Relaxed structures from a DFT study of these cases:
- bis(ethylcyclopentadienyl)ruthenium adsorbed on a full inhibitor layer of butanethiol (bound by BuSH + OH* → C4H9S* + H2O; 3.8 per nm²) on a disordered RuO2 layer on Ru(0001), with 3.8 OH per nm² (a model of ruthenium's native oxide)
- the reaction [C4H9S]* + Ru(EtCp)2 → EtCp* + [C4H9S]Ru(EtCp) (Ru(EtCp)2 = bis(ethylcyclopentadienyl)ruthenium) at a full inhibitor layer of butanethiol (bound by BuSH + OH* → C4H9S* + H2O; 3.8 per nm²) on a disordered RuO2 layer on Ru(0001), with 3.8 OH per nm² (a model of ruthenium's native oxide)
- bis(ethylcyclopentadienyl)ruthenium adsorbed on a full inhibitor layer of butanethiol (bound by BuSH + OH* → C4H9S* + H2O; 3.8 per nm²), less one molecule per cell, on a disordered RuO2 layer on Ru(0001), with 3.8 OH per nm² (a model of ruthenium's native oxide)
- the reaction Ru(EtCp)2 → C14H17Ru* + H* (by C-H scission; Ru(EtCp)2 = bis(ethylcyclopentadienyl)ruthenium) at a full inhibitor layer of butanethiol (bound by BuSH + OH* → C4H9S* + H2O; 3.8 per nm²), less one molecule per cell, on a disordered RuO2 layer on Ru(0001), with 3.8 OH per nm² (a model of ruthenium's native oxide)
- the reaction [C4H9S]* + Ru(EtCp)2 → EtCp* + [C4H9S]Ru(EtCp) (Ru(EtCp)2 = bis(ethylcyclopentadienyl)ruthenium) at a full inhibitor layer of butanethiol (bound by BuSH + OH* → C4H9S* + H2O; 3.8 per nm²), less one molecule per cell, on a disordered RuO2 layer on Ru(0001), with 3.8 OH per nm² (a model of ruthenium's native oxide)
- the reaction O-H* + Ru(EtCp)2 → O-Ru(EtCp)* + EtCpH (Ru(EtCp)2 = bis(ethylcyclopentadienyl)ruthenium) at a full inhibitor layer of butanethiol (bound by BuSH + OH* → C4H9S* + H2O; 3.8 per nm²), less one molecule per cell, on a disordered RuO2 layer on Ru(0001), with 3.8 OH per nm² (a model of ruthenium's native oxide)

They can include metastable forms and reference structures, such as a clean host or a free molecule. Learned potentials proposed many of the starting structures, and made any amorphous part.

A slab (C20H46O30Ru91S5, net moment 2.8 μB), relaxed in r2SCAN+rVV10 with the first 25 atoms held:
192
Lattice="13.485 0 0 -6.7425 11.6784 0 0 0 27.5" pbc="T T F"
Ru 1.348 0.779 6
Ru 4.045 0.779 6
Ru 6.742 0.779 6
Ru 9.439 0.779 6
Ru 12.136 0.779 6
Ru 0 3.114 6
Ru 2.697 3.114 6
Ru 5.394 3.114 6
Ru 8.091 3.114 6
Ru 10.788 3.114 6
Ru -1.349 5.45 6
Ru 1.348 5.45 6
Ru 4.045 5.45 6
Ru 6.742 5.45 6
Ru 9.439 5.45 6
Ru -2.697 7.786 6
Ru 0 7.786 6
Ru 2.697 7.786 6
Ru 5.394 7.786 6
Ru 8.091 7.786 6
Ru -4.046 10.121 6
Ru -1.349 10.121 6
Ru 1.348 10.121 6
Ru 4.045 10.121 6
Ru 6.742 10.121 6
Ru 5.389 1.558 8.037
Ru 1.344 3.9 8.028
Ru 6.738 3.869 8.029
Ru 9.42 3.876 8.024
Ru -2.672 6.229 8.011
Ru -0.018 6.245 8.038
Ru 2.719 6.239 8.047
Ru 5.393 6.237 8.043
Ru 8.09 6.253 8.019
Ru -4.045 8.554 8.04
Ru -1.339 8.571 8.05
Ru 1.352 8.567 8.04
Ru 6.743 8.56 8.025
Ru -5.37 10.921 8.043
Ru -2.706 10.889 8.044
Ru 0.005 1.543 8.064
Ru 8.093 1.535 8.083
Ru 10.776 1.53 8.088
Ru 2.681 1.562 8.074
Ru -1.36 3.896 8.053
Ru 4.043 3.898 8.058
Ru 4.074 8.591 8.087
Ru -0.01 10.897 8.075
Ru 2.711 10.888 8.099
Ru 5.386 10.913 8.061
Ru 6.774 5.406 10.026
Ru 9.442 5.437 9.993
Ru 1.337 5.516 10.039
Ru 6.827 10.21 10.041
Ru 6.671 0.763 10.148
Ru 4.044 0.867 10.145
Ru 8.107 3.037 10.127
Ru 5.387 3.091 10.108
Ru 10.738 3.091 10.068
Ru -0.027 3.175 10.07
Ru 2.605 3.162 10.143
Ru 4.087 5.474 10.125
Ru -2.693 7.733 10.076
Ru -0.017 7.791 10.13
Ru 2.765 7.788 10.11
Ru 8.165 7.781 10.138
Ru 1.242 10.023 10.149
Ru -3.982 10.056 10.116
Ru 1.313 0.825 10.179
Ru 12.169 0.835 10.18
Ru -1.303 5.449 10.186
Ru 5.414 7.705 10.184
Ru -1.319 10.114 10.173
Ru 9.406 0.856 10.252
Ru 4.241 10.067 10.281
O 2.581 10.724 11.41
O -0.705 4.219 11.734
O -2.757 9.831 11.844
O 8.784 2.178 11.89
O 9.503 5.139 11.881
O 4.042 1.351 12.042
O 6.851 5.107 11.961
O 1.169 5.933 12.041
O 6.51 0.651 12.107
O 12.033 1.153 12.13
O 2.244 3.363 12.097
O 2.96 7.916 12.085
O 1.326 0.979 12.231
O 5.59 7.481 12.181
O 8.436 7.634 12.194
Ru 6.846 8.951 12.22
O 5.091 9.983 12.189
O 4.099 5.296 12.261
Ru 4.141 3.263 12.359
Ru 6.527 11.391 12.411
Ru -3.878 11.516 12.374
Ru -2.987 7.96 12.64
Ru -2.186 5.418 12.717
Ru -0.28 7.363 12.674
Ru 1.653 9.289 12.656
Ru -0.826 10.495 12.829
Ru 7.008 2.444 12.876
O -5.368 10.249 12.902
Ru 0.819 4.371 13.186
Ru 8.195 5.819 13.165
O 10.871 3.595 13.299
Ru 5.734 5.937 13.295
Ru 2.638 6.34 13.267
O 5.511 3.496 13.591
O -1.407 8.641 13.553
O 8.093 3.974 13.815
O -0.574 5.711 13.815
O -3.433 6.441 13.832
O 1.253 7.745 13.837
O 0.714 10.425 13.81
Ru 11.781 1.97 14.019
Ru 9.392 2.519 14.023
O -0.036 2.893 13.991
O 10.207 0.808 14.095
H 4.407 7.819 14.295
H 4.33 10.268 14.299
S -2.445 11.501 14.255
O 4.276 6.868 14.429
O 7.112 6.602 14.502
S 12.926 0.008 14.767
S 2.397 4.638 14.838
S 7.406 1.514 14.932
H -3.462 9.42 14.927
C 4.987 10.368 15.165
H 5.605 9.463 15.252
H -1.911 4.835 15.514
C -3.066 10.291 15.459
H 2.531 9.454 15.636
H -4.886 11.384 15.586
H 7.086 3.7 15.867
H -2.392 7.5 15.91
H 5.657 2.671 16.018
S 10.675 2.655 15.994
H 0.527 5.533 15.994
H -2.207 9.964 16.048
C 6.743 2.7 16.142
H 9.296 5.475 16.052
H 1.681 2.445 16.309
C 1.543 5.289 16.312
C -4.159 10.959 16.28
C -2.379 4.371 16.382
C 4.171 10.595 16.425
H 3.673 11.565 16.358
H 0.062 3.007 16.564
H 2.054 6.217 16.579
C 3.112 9.502 16.565
H 3.599 8.526 16.677
H -4.991 9.024 16.746
H 3.006 0.122 16.842
H -1.109 6.669 16.767
C 9.925 5.18 16.898
C -2.037 7.228 16.905
C 1.028 2.898 17.063
H -1.616 4.271 17.164
C -4.872 9.999 17.235
H 4.818 10.619 17.309
C 1.57 4.272 17.447
H -1.778 8.139 17.447
H -5.887 10.373 17.406
C 7.159 2.308 17.551
H 8.252 2.271 17.616
H 9.308 4.561 17.558
H 1.638 10.707 17.586
C -3.079 6.415 17.663
C 2.16 9.756 17.724
H 6.799 1.299 17.78
H 2.595 4.169 17.821
H 1.405 8.97 17.797
H 0.516 0.989 17.948
H -3.947 7.04 17.892
C 0.894 1.965 18.257
H 6.944 4.305 18.32
H 0.98 4.686 18.274
H -3.132 9.509 18.448
H 5.522 3.304 18.529
C 6.616 3.293 18.582
H -2.664 6.097 18.627
C -4.163 9.845 18.574
H 2.693 9.802 18.677
H 1.858 1.812 18.751
H 0.204 2.371 19.001
H -4.136 10.802 19.101
H -4.669 9.124 19.219
C 7.067 2.949 19.995
H 8.157 2.975 20.074
H 6.742 1.944 20.277
H 6.663 3.65 20.727

A slab (C34H64O30Ru92S5, net moment 1.1 μB), relaxed in r2SCAN+rVV10 with the first 25 atoms held:
225
Lattice="13.485 0 0 -6.7425 11.6784 0 0 0 32.5" pbc="T T F"
Ru 1.348 0.779 6
Ru 4.045 0.779 6
Ru 6.742 0.779 6
Ru 9.439 0.779 6
Ru 12.136 0.779 6
Ru 0 3.114 6
Ru 2.697 3.114 6
Ru 5.394 3.114 6
Ru 8.091 3.114 6
Ru 10.788 3.114 6
Ru -1.349 5.45 6
Ru 1.348 5.45 6
Ru 4.045 5.45 6
Ru 6.742 5.45 6
Ru 9.439 5.45 6
Ru -2.697 7.786 6
Ru 0 7.786 6
Ru 2.697 7.786 6
Ru 5.394 7.786 6
Ru 8.091 7.786 6
Ru -4.046 10.121 6
Ru -1.349 10.121 6
Ru 1.348 10.121 6
Ru 4.045 10.121 6
Ru 6.742 10.121 6
Ru 5.389 1.56 8.028
Ru -1.356 3.899 8.05
Ru 1.337 3.904 8.026
Ru 4.04 3.91 8.049
Ru 9.427 3.886 8.035
Ru -2.687 6.221 8.034
Ru -0.021 6.246 8.037
Ru 2.73 6.23 8.048
Ru -4.04 8.546 8.028
Ru -1.337 8.571 8.042
Ru 1.353 8.568 8.026
Ru 6.743 8.558 8.011
Ru -5.369 10.917 8.042
Ru -2.702 10.886 8.039
Ru 0.004 1.549 8.058
Ru 8.099 1.55 8.086
Ru 10.775 1.534 8.077
Ru 2.677 1.559 8.06
Ru 6.741 3.887 8.056
Ru 5.411 6.207 8.081
Ru 8.078 6.226 8.067
Ru 4.069 8.594 8.064
Ru -0.004 10.897 8.062
Ru 2.714 10.895 8.104
Ru 5.386 10.908 8.052
Ru 1.347 5.518 10.036
Ru 6.825 10.216 10.036
Ru 6.682 0.761 10.12
Ru 4.036 0.873 10.115
Ru 5.35 3.094 10.096
Ru 8.136 3.059 10.145
Ru 10.752 3.088 10.063
Ru -0.028 3.177 10.071
Ru 2.61 3.165 10.106
Ru 9.431 5.416 10.078
Ru 5.432 7.714 10.129
Ru -2.679 7.753 10.08
Ru -0.005 7.797 10.109
Ru 2.766 7.789 10.08
Ru 8.178 7.783 10.113
Ru 1.253 10.027 10.14
Ru -4.007 10.071 10.1
Ru 1.308 0.831 10.166
Ru 12.174 0.845 10.164
Ru 9.415 0.863 10.242
Ru 6.772 5.361 10.17
Ru -1.295 5.457 10.19
Ru 4.101 5.459 10.175
Ru -1.312 10.108 10.159
Ru 4.24 10.057 10.271
O 2.597 10.759 11.395
O -0.804 4.207 11.734
O -2.63 9.96 11.843
O 8.771 2.359 11.927
O 4.02 1.34 11.99
O 9.483 5.089 12.017
O 1.217 5.957 12.023
O 5.747 7.351 12.009
O 2.974 7.957 12.031
O 6.557 0.642 12.059
O 12.051 1.224 12.086
O 2.261 3.425 12.097
O 8.474 7.666 12.106
O 1.276 1.008 12.203
Ru 6.848 8.92 12.206
O 5.07 9.93 12.207
Ru -3.935 11.517 12.31
Ru 4.149 3.273 12.362
O 6.871 4.824 12.436
O 4.188 5.291 12.447
Ru 6.481 11.398 12.362
Ru 6.834 2.57 12.549
Ru -0.221 7.417 12.63
Ru -2.973 8.079 12.581
Ru -2.19 5.487 12.726
Ru 1.695 9.353 12.651
Ru -0.777 10.51 12.818
O -5.411 10.269 12.867
Ru 0.833 4.41 13.165
Ru 8.245 5.946 13.279
Ru 2.673 6.422 13.268
O -1.37 8.674 13.509
Ru 5.784 6.083 13.619
O 5.337 2.966 13.683
H 4.367 8.117 13.671
O 11.001 3.909 13.791
O -0.524 5.795 13.756
O -3.395 6.631 13.804
O 1.291 7.796 13.806
O 0.719 10.383 13.859
O 10.243 0.976 13.963
Ru 11.821 2.077 14.037
O 0.053 2.934 13.999
Ru 9.466 2.698 14.185
O 4.262 7.332 14.241
S -2.463 11.527 14.183
O 7.185 7.198 14.324
S 7.578 1.468 14.506
O 8.43 4.449 14.614
S 12.962 0.085 14.665
H 4.135 10.601 14.667
S 2.39 4.683 14.795
H -3.318 9.426 15.027
H 5.519 9.546 15.011
H 7.646 4.426 15.198
C 5.051 10.504 15.253
H -5 11.177 15.358
C -3.044 10.388 15.467
H 5.543 1.688 15.606
H -1.455 5.232 15.56
C 5.526 5.53 15.666
H -1.453 7.78 15.945
C 6.57 1.782 15.963
H 10.346 5.256 15.962
S 10.807 2.34 16.107
H 4.644 3.509 16.078
H -2.197 10.222 16.138
C -4.241 11.051 16.129
H 0.466 4.733 16.157
H 6.708 2.795 16.342
C 1.489 5.067 16.331
H 0.742 7.084 16.332
H 5.984 7.626 16.308
C 4.835 4.511 16.422
C -2.146 5.134 16.396
H -3.127 7.703 16.446
H 2.771 0.386 16.451
C 5.526 6.678 16.547
H 2.477 6.979 16.534
H 2.761 11.256 16.452
H 0.165 11.417 16.594
C 1.531 6.508 16.822
C -2.101 7.605 16.808
C 4.791 10.65 16.755
H 8.867 3.637 16.862
H 2.933 9.568 16.881
C 6.845 0.74 17.039
C -2.022 3.766 17.025
H -4.949 9.23 17.046
H 1.945 4.399 17.065
C 3.312 10.572 17.106
H 5.175 11.613 17.106
H -0.979 3.492 17.216
H 9.088 6.311 17.258
H 5.347 9.883 17.304
C -4.843 10.29 17.306
C -1.865 6.232 17.408
H 7.819 0.931 17.502
H -1.924 8.4 17.537
H -5.859 10.669 17.457
H 4.803 0.443 17.609
C 8.483 4.193 17.699
C 4.388 5.041 17.677
Ru 6.533 5.141 17.663
H -0.837 6.15 17.747
C 4.808 6.411 17.754
C 8.613 5.603 17.914
H 10.934 3.728 17.981
C 5.731 0.774 18.085
H -2.486 6.09 18.298
C 1.391 6.534 18.347
H 5.554 1.811 18.395
H 3.847 4.494 18.436
H 1.616 8.682 18.51
H -3.053 10.033 18.525
H 3.69 8.011 18.578
H -0.047 8.129 18.614
C -4.057 10.456 18.599
C 3.077 10.938 18.564
H 10.125 0.294 18.747
H 0.677 5.771 18.675
C 7.73 3.648 18.777
H 2.343 6.226 18.773
C 4.57 7.414 18.84
H 5.41 8.117 18.837
H 2.028 10.845 18.847
H -3.95 11.516 18.844
H 7.478 2.611 18.921
C 0.979 7.888 18.9
H 7.899 8.053 19.047
H -0.519 10.551 19.006
C 7.948 5.933 19.133
H 3.66 10.299 19.234
C -0.713 11.587 19.3
H -4.554 9.973 19.44
C 7.387 4.721 19.649
H 6.914 0.268 19.832
C 7.969 7.267 19.803
H -3.356 7.45 19.984
H 1.039 7.914 19.991
H -1.547 11.583 20.004
C 4.394 6.848 20.245
H 3.522 6.197 20.321
H 5.262 6.259 20.537
H 7.099 7.373 20.454
H 6.817 4.632 20.562
C -4.238 7.45 20.628
H 4.263 7.654 20.969
H -4.253 8.393 21.177
H 9.359 6.638 21.349

A slab (C34H64O30Ru92S5, net moment 1 μB), relaxed in r2SCAN+rVV10 with the first 25 atoms held:
225
Lattice="13.485 0 0 -6.7425 11.6784 0 0 0 32.5" pbc="T T F"
Ru 1.348 0.779 6
Ru 4.045 0.779 6
Ru 6.742 0.779 6
Ru 9.439 0.779 6
Ru 12.136 0.779 6
Ru 0 3.114 6
Ru 2.697 3.114 6
Ru 5.394 3.114 6
Ru 8.091 3.114 6
Ru 10.788 3.114 6
Ru -1.349 5.45 6
Ru 1.348 5.45 6
Ru 4.045 5.45 6
Ru 6.742 5.45 6
Ru 9.439 5.45 6
Ru -2.697 7.786 6
Ru 0 7.786 6
Ru 2.697 7.786 6
Ru 5.394 7.786 6
Ru 8.091 7.786 6
Ru -4.046 10.121 6
Ru -1.349 10.121 6
Ru 1.348 10.121 6
Ru 4.045 10.121 6
Ru 6.742 10.121 6
Ru 5.39 1.561 8.027
Ru 1.338 3.904 8.027
Ru 4.041 3.911 8.049
Ru 9.426 3.885 8.036
Ru -2.686 6.22 8.034
Ru -0.021 6.245 8.037
Ru 2.73 6.23 8.048
Ru -4.041 8.545 8.027
Ru -1.338 8.571 8.042
Ru 1.353 8.568 8.027
Ru 6.744 8.558 8.01
Ru -5.369 10.918 8.04
Ru -2.701 10.885 8.038
Ru 0.004 1.549 8.056
Ru 8.099 1.55 8.088
Ru 10.774 1.533 8.078
Ru 2.677 1.56 8.059
Ru -1.357 3.899 8.05
Ru 6.742 3.886 8.058
Ru 5.411 6.207 8.081
Ru 8.078 6.226 8.067
Ru 4.069 8.594 8.063
Ru -0.004 10.897 8.064
Ru 2.714 10.894 8.105
Ru 5.386 10.908 8.053
Ru 1.346 5.52 10.037
Ru 6.828 10.216 10.035
Ru 6.68 0.761 10.122
Ru 4.037 0.874 10.112
Ru 5.351 3.095 10.096
Ru 10.751 3.087 10.063
Ru -0.03 3.177 10.07
Ru 2.614 3.167 10.105
Ru 9.432 5.414 10.078
Ru 5.432 7.715 10.127
Ru -2.681 7.752 10.077
Ru -0.008 7.797 10.11
Ru 2.767 7.789 10.079
Ru 8.179 7.782 10.114
Ru 1.253 10.026 10.141
Ru -4.004 10.068 10.096
Ru 1.306 0.836 10.16
Ru 12.175 0.846 10.164
Ru 9.413 0.861 10.243
Ru 8.135 3.057 10.151
Ru 6.772 5.361 10.171
Ru -1.294 5.454 10.191
Ru 4.101 5.46 10.175
Ru -1.312 10.108 10.161
Ru 4.24 10.057 10.273
O 2.595 10.758 11.399
O -0.784 4.209 11.74
O -2.645 9.948 11.839
O 8.771 2.346 11.938
O 4.018 1.348 11.984
O 9.49 5.076 12.017
O 1.214 5.968 12.025
O 5.753 7.349 12.006
O 2.967 7.964 12.031
O 6.549 0.636 12.062
O 12.056 1.221 12.089
O 2.268 3.433 12.092
O 8.477 7.659 12.107
O 1.276 1.017 12.192
Ru 6.852 8.919 12.205
O 5.075 9.928 12.21
Ru -3.937 11.524 12.293
Ru 4.154 3.275 12.368
O 6.87 4.819 12.433
O 4.188 5.294 12.445
Ru 6.485 11.395 12.359
Ru 6.833 2.556 12.555
Ru -0.23 7.421 12.638
Ru -2.97 8.064 12.581
Ru -2.181 5.479 12.725
Ru 1.684 9.356 12.656
Ru -0.796 10.51 12.824
O -5.402 10.268 12.852
Ru 0.843 4.419 13.164
Ru 8.249 5.934 13.275
Ru 2.672 6.427 13.267
O -1.382 8.677 13.521
Ru 5.785 6.08 13.615
O 5.34 2.946 13.69
H 4.371 8.119 13.656
O 11.023 3.893 13.792
O -0.519 5.794 13.76
O -3.392 6.615 13.805
O 1.287 7.798 13.81
O 0.701 10.38 13.863
O 10.283 0.953 13.984
Ru 11.86 2.07 14.043
O 0.083 2.93 14.003
Ru 9.498 2.672 14.177
O 4.266 7.337 14.23
S -2.5 11.536 14.173
O 7.191 7.184 14.328
S 7.602 1.451 14.507
O 8.445 4.42 14.593
S 13.046 0.084 14.669
H 4.209 10.622 14.708
S 2.41 4.677 14.789
H -3.696 9.578 14.937
H 5.584 9.544 15.019
H 7.659 4.385 15.172
C 5.136 10.509 15.274
C -3.142 10.391 15.419
H -1.378 5.215 15.58
C 5.507 5.516 15.648
H 5.605 1.585 15.693
H 1.955 0.046 15.777
H 10.409 5.242 15.914
H -2.28 9.96 15.929
C 6.64 1.745 16.003
H -1.359 7.76 15.953
S 10.837 2.331 16.111
H 4.691 3.467 16.057
H 0.502 4.653 16.171
C 1.516 5.016 16.339
H 5.893 7.627 16.29
H 6.736 2.774 16.354
C 4.858 4.471 16.407
C -2.102 5.125 16.389
H 0.724 7.015 16.357
H -3.055 7.717 16.373
C -4.033 11.189 16.359
C 5.472 6.661 16.529
H 2.835 11.104 16.539
H 2.459 6.946 16.562
H 0.387 11.421 16.668
H 8.888 3.651 16.842
C 1.524 6.452 16.843
C -2.05 7.602 16.785
C 4.911 10.659 16.778
H 3.309 0.279 16.858
H -5.447 9.667 16.887
C -2.006 3.761 17.032
H 9.052 6.349 17.029
H 3.146 9.435 16.968
C 7.026 0.749 17.092
H 1.999 4.354 17.06
H 5.213 11.661 17.095
C 3.456 10.466 17.177
H -0.97 3.479 17.252
H 5.554 9.962 17.326
C -1.866 6.229 17.405
C -4.728 10.32 17.398
H 8.004 1.013 17.508
H -1.893 8.4 17.516
Ru 6.551 5.169 17.627
C 8.52 4.258 17.651
C 4.406 4.984 17.668
C 4.778 6.367 17.744
H 5.04 0.319 17.762
C 8.623 5.682 17.757
H -0.862 6.136 17.807
H -3.998 9.658 17.879
H 0.633 0.202 17.984
H 10.927 3.735 17.976
C 5.957 0.739 18.186
H -2.541 6.1 18.256
H 3.888 4.417 18.429
C 1.381 6.464 18.368
H 5.715 1.771 18.466
H 1.58 8.616 18.495
C -5.427 11.168 18.452
H 3.608 7.917 18.587
C 3.244 10.825 18.64
H 0.663 5.702 18.689
H -0.067 8.043 18.688
H 7.77 8.173 18.699
H 10.237 0.199 18.808
C 7.826 3.775 18.795
H 2.33 6.149 18.794
C 4.522 7.367 18.828
H 5.324 8.111 18.793
C 0.974 7.819 18.927
H 2.046 0.061 19.031
H 7.605 2.745 19.022
C 8 6.086 18.977
H 2.213 10.675 18.957
H -6.006 10.559 19.15
H -0.156 10.581 19.154
H 3.886 10.227 19.293
C -0.39 11.616 19.417
C 7.968 7.478 19.519
H -3.369 7.812 19.508
C 7.495 4.901 19.603
H 7.236 0.362 19.901
H 1.088 7.86 20.012
C 4.41 6.81 20.242
H 7.142 7.579 20.227
C -4.206 7.863 20.208
H -1.197 11.598 20.153
H 3.6 6.083 20.335
H 6.969 4.864 20.545
H 5.33 6.308 20.537
H -4.258 8.882 20.599
H -3.987 7.189 21.038
H 4.211 7.613 20.954

A slab (C20H46O30Ru91S5, net moment 1.9 μB), relaxed in r2SCAN+rVV10 with the first 25 atoms held:
192
Lattice="13.485 0 0 -6.7425 11.6784 0 0 0 27.5" pbc="T T F"
Ru 1.348 0.779 6
Ru 4.045 0.779 6
Ru 6.742 0.779 6
Ru 9.439 0.779 6
Ru 12.136 0.779 6
Ru 0 3.114 6
Ru 2.697 3.114 6
Ru 5.394 3.114 6
Ru 8.091 3.114 6
Ru 10.788 3.114 6
Ru -1.349 5.45 6
Ru 1.348 5.45 6
Ru 4.045 5.45 6
Ru 6.742 5.45 6
Ru 9.439 5.45 6
Ru -2.697 7.786 6
Ru 0 7.786 6
Ru 2.697 7.786 6
Ru 5.394 7.786 6
Ru 8.091 7.786 6
Ru -4.046 10.121 6
Ru -1.349 10.121 6
Ru 1.348 10.121 6
Ru 4.045 10.121 6
Ru 6.742 10.121 6
Ru 5.389 1.559 8.033
Ru 1.343 3.9 8.031
Ru 6.74 3.871 8.036
Ru 9.421 3.877 8.024
Ru -2.673 6.228 8.014
Ru -0.018 6.244 8.035
Ru 2.72 6.238 8.05
Ru 5.394 6.231 8.047
Ru 8.087 6.251 8.025
Ru -4.046 8.55 8.04
Ru -1.343 8.572 8.047
Ru 1.352 8.568 8.034
Ru 6.744 8.561 8.023
Ru -5.372 10.921 8.042
Ru -2.707 10.89 8.041
Ru 0.005 1.541 8.066
Ru 8.093 1.538 8.082
Ru 10.779 1.529 8.087
Ru 2.682 1.564 8.078
Ru -1.36 3.895 8.054
Ru 4.043 3.896 8.056
Ru 4.071 8.593 8.083
Ru -0.011 10.899 8.07
Ru 2.712 10.887 8.097
Ru 5.387 10.916 8.064
Ru 6.768 5.403 10.047
Ru 9.434 5.434 9.999
Ru 1.337 5.52 10.04
Ru 6.825 10.214 10.04
Ru 6.673 0.764 10.139
Ru 4.048 0.866 10.148
Ru 8.12 3.04 10.127
Ru 5.373 3.092 10.105
Ru 10.738 3.091 10.066
Ru -0.028 3.176 10.07
Ru 4.087 5.473 10.135
Ru -2.694 7.731 10.079
Ru -0.015 7.793 10.117
Ru 2.761 7.79 10.108
Ru 8.159 7.781 10.141
Ru 1.243 10.026 10.141
Ru -3.988 10.057 10.111
Ru 1.314 0.828 10.185
Ru 12.172 0.84 10.193
Ru 9.412 0.856 10.245
Ru 2.602 3.156 10.153
Ru -1.3 5.447 10.185
Ru 5.411 7.707 10.166
Ru -1.317 10.121 10.168
Ru 4.241 10.071 10.283
O 2.58 10.732 11.405
O -0.688 4.216 11.739
O -2.751 9.822 11.84
O 8.849 2.157 11.876
O 9.467 5.1 11.885
O 4.053 1.347 12.041
O 6.795 5.113 11.999
O 1.183 5.95 12.045
O 6.542 0.605 12.095
O 2.209 3.401 12.101
O 5.554 7.501 12.149
O 2.955 7.925 12.084
O 1.337 0.999 12.231
O 12.051 1.173 12.157
O 8.41 7.615 12.197
Ru 6.835 8.955 12.22
O 5.091 9.999 12.201
Ru 4.104 3.284 12.34
O 4.111 5.315 12.303
Ru 6.537 11.401 12.404
Ru -3.878 11.511 12.358
Ru -0.282 7.373 12.64
Ru -3.015 7.949 12.633
Ru 1.648 9.307 12.641
Ru -2.206 5.406 12.694
Ru -0.848 10.447 12.805
Ru 7.077 2.335 12.887
O -5.362 10.245 12.877
Ru 0.814 4.405 13.201
Ru 8.179 5.794 13.175
O 10.882 3.602 13.32
Ru 5.737 6.032 13.329
Ru 2.636 6.369 13.287
O 5.484 3.144 13.545
O -1.421 8.614 13.539
O 8.071 3.936 13.842
O -0.599 5.741 13.776
O -3.441 6.425 13.817
O 1.237 7.772 13.812
O 0.698 10.421 13.797
Ru 11.814 2.001 14.049
O -0.016 2.93 14.04
Ru 9.42 2.506 14.052
O 10.276 0.811 14.183
H 4.368 7.918 14.277
S -2.478 11.411 14.266
O 4.267 6.967 14.438
H 4.413 10.334 14.431
O 7.131 6.635 14.528
S 13.052 0.064 14.767
S 2.426 4.622 14.834
H -3.746 9.421 14.764
S 7.487 1.414 14.938
H 5.769 9.501 15.241
C 5.154 10.412 15.23
H -1.974 4.908 15.401
C -3.106 10.089 15.353
H -2.245 9.514 15.697
H 0.136 6.374 15.761
H 5.652 2.541 15.903
H 9.034 5.194 15.901
S 10.688 2.738 16.026
H 7.119 3.517 16.059
H 2.774 9.411 16.093
H -4.641 11.393 16.109
C 6.713 2.508 16.165
H 1.603 7.2 16.229
C -2.452 4.509 16.293
C 1.686 5.067 16.447
C 0.934 6.381 16.505
C -3.895 10.696 16.502
H 3.927 11.572 16.543
H -3.4 6.374 16.633
C 4.481 10.629 16.572
H 1.034 4.217 16.679
C 9.8 5.316 16.672
H 8.21 9.059 16.665
H 4.074 8.536 16.894
C 3.523 9.486 16.893
H -1.715 4.513 17.103
H 2.525 5.047 17.149
H -3.219 11.276 17.141
H -1.432 7.663 17.174
C -4.597 9.618 17.32
H 5.232 10.716 17.364
H -0.074 8.741 17.481
H 6.591 0.875 17.562
C 6.924 1.92 17.553
H 7.285 5.912 17.61
H -3.856 8.895 17.682
H 7.994 1.905 17.79
C 0.338 6.647 17.885
C -0.595 7.853 17.851
C 9.21 4.999 18.038
H 8.863 3.96 18.058
H -6.075 10.965 18.146
H -0.216 5.766 18.229
C 2.828 9.693 18.232
H 2.248 10.62 18.227
H 5.089 2.629 18.415
C 8.062 5.941 18.38
H 8.417 6.972 18.437
H 6.417 3.765 18.533
H 2.148 8.873 18.465
C -5.368 10.207 18.494
C 6.163 2.705 18.617
H 1.138 6.803 18.616
H 9.993 5.073 18.803
H -1 8.084 18.839
H 7.553 9.442 19.032
H 3.559 9.763 19.042
H -4.693 10.69 19.204
H 7.605 5.691 19.34
C 6.468 2.211 20.024
H 6.223 1.152 20.131
H 7.529 2.329 20.256
H 5.899 2.763 20.775
